crystal; space group; system; functional; remark; result
Y:HfO2 in the antipolar Pbca phase, 6.25 cation% Y, with compensating V_O on 1.56% of O sites; -; in-plane lattice fixed to the polar phase's (111) plane at 0% biaxial strain, most stable orientation of this phase, one Hf30Y2O63 special quasirandom structure; r²SCAN+rVV10; not checked against measurements; energy referenced to the polar Pca21 film -14.4 meV per formula unit
bare Mo(110); -; "band of the C-C stretch of CH2 bonded to C and two Mo (mixed with the wag of CH2 bonded to C and two Mo; one mode per cell) at the reacting site after the step Et* → CH2=CH2* + H* (earlier: Et is adsorbed alone), 1.1 nm² cell"; r²SCAN+rVV10; the product may have lower forms; "mean bond distance of the stretching bonds 1.498 Å; Cartesian force constant of the bonded pair projected onto the bond axis 18.1 eV/Å²; assigned motion's contribution to the vibrational band 62 %"
unsupported 6-cation-layer (111) slab cleaved from ferroelectric o-HfO2 (Pca21); -; c-polarized, +P face with 1 extra OH⁻ and −P face with 1 extra H⁺, doped 2 Gd for Hf with 1 O vacancy per 45 Å² cell, dopants at the +P surface; r²SCAN on r²SCAN+rVV10 geometries; "not checked against measurements; includes a lasting rearrangement of the host; sensitive to the arrangement of H"; doping-induced change in the vacuum level difference (positive polar surface minus negative polar surface) -0.91 eV
amorphous indium-gallium oxide (2:1 In:Ga); -; "In atom (bonded to 6 O; 3.64 Å from the defect) at an O vacancy with one H 2.6 Å away (charge -1; as H on metal; the missing O was bonded to 3 In and 1 Ga; the metals nearest to the vacant site are In at 1.7 Å, Ga at 2.2 Å, In at 2.2 Å, Ga at 2.5 Å and Ga at 3.5 Å)"; r2SCAN; "such values missed their lab check, which had only other elements; a learned potential made the glass; metals trap two of the electrons, and in HSE06 such forms are almost never as stable as charge +1"; "¹¹⁵In NQCC (C_Q) -79 MHz; asymmetry parameter η of the electric field gradient tensor 0.73"
gaseous MoEtCl; -; name: chloro(ethyl)molybdenum; binary-encounter-Bethe (BEB) theory on G0W0 levels//ωB97X-D3(BJ); not checked against measurements; "electron-impact ionisation rate coefficient for Maxwellian electrons at kT = 2 eV 9e-16 m³/s; electron-impact ionisation rate coefficient for Maxwellian electrons at kT = 3 eV 5.7e-15 m³/s; electron-impact ionisation rate coefficient for Maxwellian electrons at kT = 5 eV 3e-14 m³/s; electron-impact ionisation rate coefficient for Maxwellian electrons at kT = 10 eV 1.3e-13 m³/s"
the gas-phase ligand exchange GaF3 + SiCl4 → GaClF2 + SiCl3F; -; -; PW6B95-D3(BJ)//ωB97X-D3(BJ); not checked against measurements; heat of reaction ΔH at 298 K -85.7 kJ/mol
gaseous GeMe3(NiPr2); -; name: (diisopropylamino)trimethylgermane; ωB97X-D3(BJ); -; zero-point vibrational energy (ZPVE) 8.363 eV
wurtzite GaN with Ca on 4.17% of the cation sites and Ge on 4.17% of the cation sites; -; stress-free, one quasi-random Ga44Ca2Ge2N48 cell, uniform polarization reversal through the layered hexagonal structure; PBEsol; "the same calculation in r2SCAN+rVV10 missed its lab check; real films switch at far lower fields"; "intrinsic coercive field from the maximum slope of the switching path, forward 39.9 MV/cm; Ec (intrinsic, max. path slope, backward) 40.0 MV/cm"
Sc:Hf0.75Zr0.25O2 in the antipolar Pbca phase, 6.25 cation% Sc, with compensating V_O on 1.56% of O sites; -; 0 GPa, Hf23Zr7Sc2O63 quasirandom supercell, single configuration; HSE06 on r²SCAN+rVV10 geometries; not checked against measurements; theoretical energy gap (counting any defect levels) 5.2 eV
beta-gallium oxide; C2/m; Fe dopant on a Ga site neighboring a Li dopant on a Ga site, charge 0, spin 5/2, on the Ga site with 4 O at a mean 1.84 Å and the Ga site with 6 O at a mean 2.00 Å, about C1 symmetry, nucleus: Ga with 6 O at 1.92 to 2.09 Å, 5.61 Å from the atom with the most spin; PBEsol on HSE06 geometries; "not a gapped ground state in this method; the isotropic part lacks core polarization"; "isotropic hyperfine parameter a(⁶⁹Ga) -12.3 MHz; dipolar hyperfine coupling T(⁶⁹Ga) (A∥ = A_iso + 2T) -0.17 MHz"
C; Fd-3m; interstitial N, charge 0, C2v symmetry, atom: the defect's N, with 3 C as neighbours; r2SCAN; -; "Einstein frequency along the stiffest axis (all other atoms fixed) 1441 1/cm; second-highest vibrational wavenumber from the single-atom partial Hessian (all other atoms frozen) 1165 1/cm; Einstein wavenumber along the softest principal axis (all other atoms fixed) 469 1/cm"
amorphous In-Ga-Zn-O (In:Ga:Zn = 3:1:1); -; "Ga atom (neighbours O at 1.83, 1.84, 1.92 and 2.01 Å; H at 1.79 Å; nearest metal Ga at 2.99 Å; 1.79 Å from the defect) at an O vacancy with one H 2.1 Å away (charge -1; as H on metal; the missing O was bonded to 1 In and 3 Zn; the metals nearest to the vacant site are Zn at 1.6 Å, Zn at 1.9 Å, In at 2.0 Å, Zn at 2.7 Å and Zn at 3.3 Å)"; r2SCAN; "not checked against measurements; a learned potential made the glass; it may ionize in a larger cell; metals trap two of the electrons, and in HSE06 such forms are almost never as stable as charge +1; without the cell's charged background, about 0.2 eV higher per unit of positive charge; with the core hole its sign may differ"; "Ga 1s XPS binding energy shift (initial-state approximation) referenced to the mean of all Ga sites in the defect-free film -0.05 eV; ΔEB(Ga 1s, initial state) with respect to the same site in the defect-free cell -0.17 eV"
uncharged aqueous species [Zr(C4H5NO4)(OH)2(H2O)2]; -; "distorted pentagonal bipyramidal, singlet, ligand bound by 1 amine N and 2 carboxyl O; ligand, in any protonation state: L-aspartate"; B3LYP-D4/C-PCM with no outer waters; -; "O–H bond length of the H with the most positive partial charge 0.972 Å; zero-point vibrational energy 463.0 kJ/mol; CN of Zr 7"
α-Ga2O3:Ti (R-3c) with Ti_Ga on 6.25% of Ga sites, 2.6×10²¹ cm⁻³; -; dopants neutral and periodically arranged, cell fixed at undoped r2SCAN, Wyckoff site symmetry 1, no SOC; LAK on r²SCAN geometries; "not checked against measurements; another form is close in energy, and other methods may prefer it"; "mean energy of the second-lowest minority-spin Ti d level in the conduction band above the valence band edge 6.62 eV; lower edge of the second-lowest minority-spin Ti d band in the conduction band relative to the VBM 6.45 eV; top of the second-lowest minority-channel Ti d-like state in the conduction band above the VB edge 6.81 eV; fractional occupancy of the second-lowest Ti d-derived level in the conduction band, minority spin 0.0 %; fraction on Ti of the second-lowest minority-spin Ti d level in the conduction band 68 %"
monoclinic hafnium oxide; P21/c; Lu dopant on a Hf site neighboring a W dopant on a Hf site, charge 0, spin 1/2, about C1 symmetry, nucleus: O with 1 W at 1.96 Å, 1 Hf at 2.04 Å and 1 Lu at 2.17 Å, 1.96 Å from the atom with the most spin; r²SCAN on HSE06 geometries; in a test radical the isotropic part was over 25% off the all-electron value; "isotropic ¹⁷O HFCC -1.13 MHz; anisotropic part b of the ¹⁷O hyperfine interaction (A∥ = a_iso + 2b) -4.00 MHz"
bare Co(0001) surface; -; N atom (bonded to 3 H, and to Co of the surface) of intact adsorbed NH3, adsorbed at a surface density of 1.19 × 10¹⁴ per cm²; r²SCAN ΔSCF on r²SCAN+rVV10 geometries; -; N 1s core-level binding energy (CLBE, Fermi-level reference, aligned to one measured peak) 399.94 eV
Mo5Si3; I4/mcm; added Mo atom, having taken the site of one Si, which it pushed off; RPBE + dilute-defect thermodynamics; not checked against measurements; effective energy of formation of the defect at low temperature, stoichiometric crystal 5.31 eV
interstitial chlorine in amorphous indium zinc oxide (In:Zn = 1:3); -; at a site where it rests at charge -1 as a chloride ion, with Cl bonded to Zn at 2.43 Å, Zn at 2.71 Å, Zn at 2.72 Å, In at 2.79 Å, Fermi level at the conduction band minimum, against ½Cl2; r2SCAN; "a learned potential made the glass; not checked against measurements; one site in one model; includes a lasting rearrangement of the glass"; formation energy at charge -1 -0.29 eV
amorphous ZrO2 on amorphous Al2O3; -; "Zr atom (bonded to 5 O at 1.92 to 2.28 Å; 1.8 Å from the defect's centre; 4.5 Å into the amorphous ZrO2 from the interface) at an O vacancy (charge 0; 5.7 Å into the amorphous ZrO2 from the interface) in a stack"; PBEsol ΔSCF on HSE06 geometries; "atoms' shifts narrowly missed their lab check; one small model of the interface; includes a wider rearrangement of the stack"; "Zr 3d BE shift (reference: mean peak position inside the amorphous ZrO2, defect absent) -0.87 eV; Zr 3d core-level shift in the initial-state approximation, relative to the average for atoms inside the amorphous ZrO2 in the absence of the defect -0.49 eV; Zr 3d final-state shift, referenced to the mean peak position in the interior of the pristine amorphous ZrO2 -0.38 eV"
hydroxyl-covered wurtzite-type ZnO(0001) bearing 5.6 bridge-bonded OH groups per square nanometer; -; "O atom (bonded to H and C, and to Zn of the surface; donating an H bond to O) of intact adsorbed hexafluoroacetylacetone (enol), adsorbed at a surface density of 0.92 × 10¹⁴ per cm²"; r²SCAN ΔSCF on r²SCAN+rVV10 geometries; "its lab check passed, but had no case like this; the slab has an unscreened polarization field; the slab's own field lowers the top's lines by roughly 0.2 eV against the substrate's; a bond of the surface opens"; "O 1s core ionization energy (relative to the vacuum level of the surface with no adsorbate, calibrated using one experimental peak) 535.98 eV; binding energy offset of the oxygen 1s photoemission peak from the substrate's own peak 2.71 eV; O 1s core-level shift excluding final-state screening, relative to the same line of the substrate 1.55 eV"
non-crystalline In2O3; -; "O atom (bonded to 3 In; to 4 In without the defect; 3.63 Å from the defect) at interstitial H (charge +1; as a hydroxyl; nearest metals In at 2.4 Å, In at 2.7 Å, In at 2.7 Å, In at 2.8 Å and In at 2.8 Å)"; r2SCAN; "not checked against measurements; a learned potential made the glass; without the cell's charged background, about 0.2 eV higher per unit of positive charge; with the core hole its sign may differ"; "O 1s XPS binding energy shift (initial-state approximation) referenced to the mean of all O sites in the defect-free film 0.03 eV; ΔEB(O 1s, initial state) with respect to the same site in the defect-free cell 0.02 eV"
prereaction complex for the ligand exchange AlHF2(g) + BH3(g) → AlH2F(g) + BH2F(g); -; calculated as a singlet; ωB97X-D3(BJ); -; "ΔS(298 K, 1 bar) relative to separated reactants -142.3 J/(mol K); additional inter-reactant Al–B bond distance 2.12 Å; order of the additional aluminum-boron bond between the two reacting species from Mayer analysis 0.41; additional inter-reactant H–B bond distance 1.29 Å; order of the additional hydrogen-boron bond between the two reacting species from Mayer analysis 0.51; net Hirshfeld charge on the first reactant moiety 0.13 e"
amorphous InGaZnO4 with 6.9 OH/nm²; -; "band of the bend of OH bonded to two Zn (mixed with the bend of OH bonded to Ga; the higher in wavenumber of 2 such; one mode per cell) at the reacting site before the step O-H* + O-SiH3* → (O)2SiH2* + H2 (earlier: SiH3(NiPr2) binds at O-H and loses NiPr2 as HNiPr2), A_cell = 1.2 nm²"; rev-vdW-DF2; "not checked against measurements; one small patch, and a learned potential made the glass"; infrared intensity I⊥ (per cell, field perpendicular to the surface plane) 1.0 km/mol
amorphous In-Ga-Zn-O (In:Ga:Zn = 1:4:1); -; "O atom (bonded to 1 Ga and 2 Zn; 3.91 Å from the defect) at an O vacancy (charge 0; the missing O was bonded to 2 Ga and 1 Zn; nearest metals Ga at 1.5 Å, Ga at 1.6 Å, Zn at 2.2 Å, Zn at 3.6 Å and Zn at 3.6 Å)"; HSE06 on r²SCAN geometries; "such values missed their lab check; a learned potential made the glass"; nuclear quadrupole coupling constant C_Q of ¹⁷O 3.31 MHz